Simulation summary

According to HSE06, the vacancy–C complex (VO–CO) in o-HfO2 (space group Pca21) (charge +3, spin 1/2, on the O site with 3 Hf at a mean 2.10 Å and the O site with 4 Hf at a mean 2.18 Å, about C1 symmetry, nucleus: Hf with 6 O at 2.03 to 2.22 Å and 1 C at 2.32 Å, 2.32 Å from the atom with the most spin) (remark: the electron may be partly the host's own; the isotropic part lacks core polarization) has a ¹⁷⁷Hf principal hyperfine coupling constant (smallest in magnitude) of -7.48 MHz, an intermediate-magnitude principal value of the ¹⁷⁷Hf hyperfine tensor of -14.0 MHz and a principal component of A(¹⁷⁷Hf) with the largest absolute value of -14.3 MHz.